Simulation summary

According to LDA, NiAs-type CrTe (#194) has a DOS within ~0.2 eV of EF of 0.730 states/eV per atom, a DOS spin polarization near EF of 36.68 % and a maximum local spin moment of 3.482 μB. Measurements on it find an ordered moment of 2.45 μB (NiAs type, for Cr).

At the PW91 level, the (11-20) surface of Zr2NC (R-3m) (9.8 Å film) shows a DOS within ~0.2 eV of EF of 0.411 states/eV per atom.